Task: estimate the Boltzmann equation in r2SCAN+rVV10 result for YBrF2 (R-3m).
Answer: lattice thermal conductivity (κxx + κyy + κzz)/3 at 300 K (r2SCAN, BTE) 2.11 W/m-K, minimum principal component of κph(300 K) from the BTE at the r²SCAN level 0.93 W/m-K, proportion of κL due to wave-like phonon tunnelling at 300 K (Boltzmann equation, r2SCAN) 16 %, mean relative phonon linewidth at 300 K (dispersion-corrected r2SCAN) 4.8 % and ratio of the largest to the smallest principal lattice thermal conductivity at 300 K in r2SCAN with van der Waals interactions 2.9